Formula	Symmetry	Method	Energy above the other structure by the RPA [meV per atom]
BN	F-43m	the RPA on two polymorphs (on r2SCAN's orbitals)	-14